First-principles data

Crystal	Case	Functional	Remark	Result
H-covered Si(110)	reaction SiHCl(g) + H* → SiH2Cl* (insertion in a surface bond) at a surface Si atom, 1.25 nm² cell	transition-state theory on rev-vdW-DF2//r2SCAN+rVV10	not checked against measurements	log10[k(1000 °C)/s⁻¹], starting from the adsorbed state 11.8
otherwise H-covered Si/Ge(001)-(2×1) with 1 ML Si	reaction Cl* + H* → HCl(g) (recombinative desorption; both atoms leave one Si atom) with both atoms from the first of two neighbouring top atoms that aren't dimerised (SiH-Cl and SiH-H), 2.56 nm² cell	transition-state theory on r2SCAN+rVV10	this method missed its lab check on barriers	lg(k/s⁻¹) at 300 °C -9.6; lg(k/s⁻¹) at 400 °C -6.1; lg(k/s⁻¹) at 500 °C -3.5
α-cristobalite SiO2(101) with 4.9 single silanols per nm²	reaction O-Ru(C5H5)* + H2O → O-Ru(OH)* + CpH (co-reactant's ligand exchange; following O-H* + RuCp2 → O-Ru(C5H5)* + CpH; the grafted Ru is bonded to one O and one OH of the surface), 1.63 nm² cell	transition-state theory on RPBE//r2SCAN+rVV10	r2SCAN+rVV10 missed its lab check on barriers; a lower path may exist; a spin crossing wasn't calculated; the products lie above the transition state	log10[k(400 °C)/s⁻¹], starting from the adsorbed state 2.9